Computed values

At the transition-state theory on rev-vdW-DF2//r2SCAN+rVV10 level, MoCl5 adsorbed on a full inhibitor layer of pinacolborane (bound by HBpin + H* → BC6H12O2* + H2; 2.8 per nm²), less one molecule per cell, on non-crystalline SiO2 with 4.1 surface OH groups per square nanometer (in-plane cell area 1.45 nm², pressure of the gas 10 Pa) (remark: not checked against measurements; one patch of a glass that a learned potential made; the slab has a lower form; with estimated vibrations) shows a base-10 logarithm of the equilibrium fractional coverage of the intact adsorbate at 400 °C, without reactions of -8.6.

According to r2SCAN with HSE06 band edges, C replacing Hf in HfO4Zr (Cmmm) (under the most favourable growth conditions for the dopant, Δμ_C = -1.89 eV and Δμ_Hf = -9.21 eV relative to the elemental phases) (remark: the host itself is unstable; the chemical potentials are unsure; not checked against measurements) has a formation energy for E_F in the middle of the band gap of 2.59 eV.

At the r2SCAN level, an O atom (neighbours Ga at 1.81 Å (which has 4 O), Zn at 1.94 Å (4 O), In at 2.27 Å (5 O); 2.98 Å from the defect) at an O vacancy (charge +1; the missing O was bonded to 4 In; nearest metals In at 2.0 Å, In at 2.0 Å, In at 2.3 Å, In at 3.6 Å and In at 3.7 Å) in amorphous mixed oxide of indium, gallium and zinc in the atomic proportions 5:1:3 (remark: a learned potential made the glass; it may ionize in a larger cell; this form is never the stable one in HSE06) shows a s-channel spin population in the atom's projector augmented-wave sphere of 0.006 electrons and a l = 1 projected spin population in the atom's PAW augmentation sphere of 0.043 electrons.

At the HSE06 level, the adsorbed S atom on suspended monolayer GeS with the puckered, black-phosphorus-like structure (remark: such values missed their lab check) shows an E(1−/0) - E_VBM of 2.24 eV, an E_CBM - E(1−/0) of 0.22 eV and a defect level ε(0/-1) with respect to the vacuum level of -3.35 eV.

According to r2SCAN+rVV10//rev-vdW-DF2, the reaction AlH2(N(CH3)3)* → AlH(N(CH3)3)* + H* on Al-terminated θ-CuAl2(001) (remark: this method puts whole depositions too far uphill) has a reaction energy E_rxn, non-interacting separate adsorbates of 0.39 eV.

According to transition-state theory on optB88-vdW//r2SCAN+rVV10, the reaction Mo(cht)(CO)3 → Mo(cht)(CO)2* + CO (Mo(cht)(CO)3 = tricarbonyl(cycloheptatriene)molybdenum) on amorphous MoO3 with 4.1 OH per nm² (a model of molybdenum's native oxide) (1.46 nm² cell, gas at 10 Pa) (remark: r2SCAN+rVV10 missed its lab check on sticking probabilities; an electron probably moves on adsorption; an upper limit; from a constrained structure, not a true saddle; one patch of a glass that a learned potential made; with estimated vibrations) has a base-10 logarithm of the per-site net rate in s⁻¹ at 150 °C, assuming no competing reactions of 2.4, a base-10 logarithm of the per-site net rate in s⁻¹ at 250 °C, assuming no competing reactions of 2.8, a base-10 logarithm of the per-site net rate in s⁻¹ at 350 °C, assuming no competing reactions of 2.5 and a base-10 logarithm of the per-site net rate in s⁻¹ at 450 °C, assuming no competing reactions of 2.3.

At the r2SCAN+rVV10//rev-vdW-DF2 level, the elementary step Al(CH3)2BrCl* + TaBr4* → Ta(CH3)Br4* + Al(CH3)BrCl* on Al-terminated Al3Ta(110) (remark: this method puts whole depositions too far uphill) shows a reaction energy E_rxn, non-interacting separate adsorbates of 0.25 eV.

At the B2GP-PLYP-D3(BJ)//ωB97X-D3(BJ) level, gaseous SnF(NH2)3 (name: triamidofluorotin) (remark: not checked against measurements) shows a vertical IE of 10.14 eV, an adiabatic ionisation energy of 8.95 eV, an EA_adiab of 0.50 eV and a vertical detachment energy of the anion of 2.00 eV.

According to r2SCAN ΔSCF on r2SCAN+rVV10 geometries, a C atom (bonded to 2 O and C, and to Ru of the surface) of intact adsorbed acetic acid on bare RuAl (110) substrate (adsorbed at a surface density of 1.00 × 10¹⁴ per cm²) (remark: its lab check passed, but had no case like this) has a C 1s core-level binding energy (CLBE, Fermi-level reference, aligned to one measured peak) of 286.84 eV.

According to r2SCAN-D4/SMD//B3LYP-D4 with no outer waters, the aqueous equilibrium [SiO(OH)3]⁻ + HF ⇌ [SiF(OH)4]⁻ (remark: not checked against measurements, and ωB97M-V/SMD's mean absolute error on binding constants is 8.1 log units) has a logarithm of the equilibrium constant (log_10 K) at 25 °C of 10.1.

At the PBEsol + Boltzmann transport with a constant mean free path level, CsCu4Se3 (P4/mmm) (crystal structure from r2SCAN) (remark: not checked against measurements) shows a transverse orbital magnetoresistance ratio averaged over three axes for field times mean free path of 100 T nm of 1.2 %, a transverse orbital magnetoresistance ratio averaged over three axes for field times mean free path of 1000 T nm of 39 %, an ordinary (orbital) longitudinal magnetoresistance averaged over three axes at a field–mean-free-path product of 100 T nm of 0.39 % and an ordinary (orbital) longitudinal magnetoresistance averaged over three axes at a field–mean-free-path product of 1000 T nm of 5.5 %.

At the ωB97M-V//r2SCAN+rVV10 level, the reaction PH3 → PH2* + H* (with the H going to the surface's O) on amorphous HfO2 with 6.7 OH per nm² (1.19 nm² cell) (remark: not checked against measurements; one patch of a glass that a learned potential made; other bonds change too) shows a ΔE, separated reactants → adsorbed products, annealed surface of 0.04 eV.

According to HSE06 + transition-state theory with a kT/h prefactor, an O vacancy near the interface of amorphous Al2O3 on bixbyite In2O3(001) (2.4 Å into the bixbyite In2O3 from interface 1, total charge 0, reaction: the O vacancy + H2 → 2 H on its cations) (remark: one path at one site in one model; not checked against measurements) has a decadic logarithm of the forward rate constant in 1/s, corrected for zero-point energy, at 125 °C of 9.6 and a decadic logarithm of the forward rate constant in 1/s, corrected for zero-point energy, at 400 °C of 11.2.

At the r2SCAN level, an In atom (bonded to 6 O; to 5 O without the defect; 3.00 Å from the defect) at interstitial H (charge -1; as a hydroxyl; nearest metals In at 2.6 Å, Ga at 2.7 Å, In at 2.8 Å, In at 2.9 Å and In at 2.9 Å) in amorphous In-Ga-Zn oxide (In:Ga:Zn = 2:2:1) (remark: such values missed their lab check, which had only other elements; a learned potential made the glass; the structure isn't a minimum in HSE06; metals trap two of the electrons, and in HSE06 such forms are almost never as stable as charge +1; includes a lasting rearrangement of the glass) shows an indium-115 quadrupolar coupling C_Q of 188 MHz and an EFG asymmetry parameter η of 0.73.

At the LAK ΔSCF on r2SCAN geometries level, an O atom (neighbours In at 2.12 Å (which has 4 O), In at 2.14 Å (5 O), In at 2.29 Å (6 O), In at 2.36 Å (6 O); 2.42 Å from the defect) at an O vacancy holding two H (charge 0; as two H on metals; the missing O was bonded to 3 In; nearest metals In at 2.0 Å, In at 2.1 Å, In at 2.3 Å, In at 2.8 Å and In at 3.3 Å) in amorphous indium-zinc oxide (5:1 In:Zn) (remark: not checked against measurements; a learned potential made the glass) shows a ΔBE(O 1s) relative to the O mean in the defect-free film of 0.28 eV.

At the r2SCAN+rVV10 level, wurtzite Al0.67Sc0.33N with Mg on 2.08% of the cation sites and O on 2.08% of the anion sites (stress-free, one quasi-random Al31Sc16MgN47O cell, single domain) shows a frozen-ion piezoelectric stress coefficient e33 of -0.49 C m⁻², an internal-strain contribution to the piezoelectric constant e33 of 3.14 C m⁻² and a clamped-ion elastic stiffness C33 of 358 GPa.

According to harmonic transition-state theory on optB88-vdW//rev-vdW-DF2, AlI3(ads) → AlI2(ads) + I(ads) on Al-terminated Al3Ti(110) (remark: the same calculation in rev-vdW-DF2 missed its lab check on barriers; it probably has a faster way to split) has a log10 of the rate constant of the forward reaction in s⁻¹ at 200 °C of 12.2, a log10 of the rate constant of the forward reaction in s⁻¹ at 300 °C of 12.2, a log10 of the rate constant of the forward reaction in s⁻¹ at 400 °C of 12.2, a log10 of the backward rate constant in site⁻¹ s⁻¹ at 300 °C and unit coverages of 11.8 and a log10 of the probability of reaction per surface impingement from the gas at 300 °C of 0.0.

At the ωB97X-D3(BJ) level, gaseous WCl⁺ (quintet, cation of: tungsten monochloride) shows a R_W–Cl of 2.157 Å.

According to HSE06 on r2SCAN+rVV10 geometries, a free-standing (001) slab of polar orthorhombic (Pca21) ZrO2 with 6 cation layers (polar axis along c, 1 × (O → 2 F) per face per 27 Å² cell, face polarity as cut) (remark: not checked against measurements) has a parent-crystal ΔE vs. bulk monoclinic (P21/c) of 62.7 meV per cation.

According to ωB97M-V//ωB97X-D3(BJ), the gas-phase dissociative electron attachment e⁻ + Mo(NtBu)2(OH)2 → Mo(NtBu)(OH)2⁻ + NtBu (remark: not checked against measurements) has a thermochemical onset at 0 K of 3.45 eV.

At the PBEsol ΔSCF on r2SCAN+rVV10 geometries level, a surface Cu atom (bonded to 9 Cu, and to O of the adsorbate; level with the adsorbate-free surface's top heavy atom; one of 3 alike) beside intact adsorbed OH on adsorbate-free Cu (111) facet (adsorbed at a surface density of 1.14 × 10¹⁴ per cm²) shows a Cu 2p3/2 core-level binding energy (CLBE, Fermi-level reference, aligned to one measured peak) of 932.40 eV and a Cu 2p3/2 chemical shift referenced to the substrate's own Cu 2p3/2 line of -0.41 eV.

According to rev-vdW-DF2, AlHCl(ads) → AlCl(ads) + H(ads) on IrAl(110) with mixed Al/Ir termination (remark: this method missed its lab check; a bond is so stretched that an adsorbate may be little more than its pieces) has an activation energy from the adsorbed reactant of 0.12 eV.

According to r2SCAN+rVV10, one Ne atom in amorphous Si:H at 10 at.% H concentration (cell composition H12Si108) (site of lowest insertion energy in one supercell, nearest atom of the unperturbed glass 2.6 Å from its center, tightest contact Ne–H 2.62 Å, thermal motion neglected) (remark: a learned potential made the glass) has a harmonic wavenumber ν̃ of the highest-frequency guest mode in a rigid glass matrix of 80 cm-1 and a 2nd highest harmonic eigenfrequency of the guest with the glass immobilised of 50 cm-1.

According to RPBE//r2SCAN+rVV10, the reaction Ta(NMe2)5 → Ta(NMe2)4* + NMe2* (dissociative adsorption) on Ir(111) surface, no adsorbates or surface termination groups (1.02 nm² supercell) (remark: not checked against measurements) has a reactant adsorption energy (negative if bound) of 2.69 eV, a product energy referenced to the separated reactants of 1.96 eV and a reaction energy at the most stable site found, from separated reactants to product of 1.65 eV.